Computed values

Calculations on Cd on Ge's site in α-quartz GeO2 [P3121] with DFT-r2SCAN yield a minimum Cd–O interatomic distance in charge state +4 of 2.16 Å, a Cd off-site displacement, q = +4 of 2.37 Å, a minimum Cd–O interatomic distance in charge state +3 of 2.05 Å, a Cd off-site displacement, q = +3 of 2.21 Å, a minimum Cd–O interatomic distance in charge state +2 of 2.02 Å and a Cd off-site displacement, q = +2 of 2.07 Å. Calculations on Cd on Mg's site in MgZnO2 [Pmc21] (an ordered alloy) with DD-RSH-CAM (remark: this charge state isn't settled) yield a minimum Cd–O interatomic distance in charge state +2 of 2.04 Å and a Cd off-site displacement, q = +2 of 0.50 Å. With DD-RSH-CAM, we obtain for a Cd-for-Hf substitution (CdHf) in t-hafnium(IV) oxide a minimum Cd–O interatomic distance in charge state 0 of 2.22 Å, a Cd off-site displacement, q = 0 of 0.13 Å, a minimum Cd–O interatomic distance in charge state -2 of 2.23 Å and a Cd off-site displacement, q = -2 of 0.00 Å. Calculations on Cd on Y's site in rhombohedral YOF [R-3m] with DD-RSH-CAM yield a minimum Cd–O interatomic distance in charge state +1 of 2.13 Å, a Cd off-site displacement, q = +1 of 0.43 Å, a minimum Cd–O interatomic distance in charge state -3 of 2.46 Å, a Cd off-site displacement, q = -3 of 0.41 Å, a minimum Cd–O interatomic distance in charge state -4 of 2.47 Å and a Cd off-site displacement, q = -4 of 0.52 Å.